{"compound": "Ca4Ta2O9", "space_group": "No. 14", "method": "r2SCAN meta-GGA", "constant-volume specific heat (Cv, 298 K) [J/g·K]": 0.442}
{"compound": "Mn3Cr3O8", "space_group": "No. 12", "method": "r2SCAN+U", "constant-volume specific heat (Cv, 298 K) [J/g·K]": 0.580}
{"compound": "K2S3", "space_group": "Cmc21", "method": "r2SCAN+rVV10", "constant-volume specific heat (Cv, 298 K) [J/g·K]": 0.662}
{"compound": "Eu2(CN2)Cl2", "space_group": "No. 12", "method": "r2SCAN meta-GGA", "constant-volume specific heat (Cv, 298 K) [J/g·K]": 0.342}